## MoW3S8 (space group Imm2), +1.6% biaxial strain in the (001) plane, other dimensions held
MACE-MPA-0+D3(BJ) (machine-learned potential) results
E_strain: 5.165 meV per atom
average in-plane stress (tensile positive): 2.781 GPa

## GaAlNP (space group P3m1), +3% uniaxial strain along [0001], other dimensions held
DFT-LDA results
E_strain: 10.39 meV per atom
tension-positive uniaxial stress: 7.426 GPa